With r2SCAN + harmonic transition-state theory, we obtain for an O vacancy near the SiO2/Si0.75Ge0.25(001) interface, with Si0.75Ge0.25 strained to Si (0.1 Å into the amorphous SiO2 from interface 1, total charge 0, reaction: Si-Si + H2O → Si-OH + H-Si) (remark: one path at one site in one model; only H's modes are counted, with one too many at the saddle; no tunnelling; not checked against measurements) a forward-rate isotope ratio, H over D, at T = 125 °C of 2.5, a forward-rate isotope ratio, H over D, at T = 400 °C of 1.6, a H/D KIE for the reverse step at 125 °C of 1.3 and a H/D KIE for the reverse step at 400 °C of 1.1.

Calculations on O vacancy in the vicinity of the a-InGaZnO4/a-SiO2 interface (model no. 2) (0.5 Å into the amorphous InGaZnO4 from interface 1, total charge +1, reaction: H in the O vacancy → the vacancy + H on a nearby anion) with r2SCAN + harmonic transition-state theory (remark: one path at one site in one model; only H's modes are counted; no tunnelling; not checked against measurements) yield a forward-rate isotope ratio, H over D, at T = 125 °C of 2.6, a forward-rate isotope ratio, H over D, at T = 400 °C of 1.9, a H/D KIE for the reverse step at 125 °C of 5.4 and a H/D KIE for the reverse step at 400 °C of 2.8.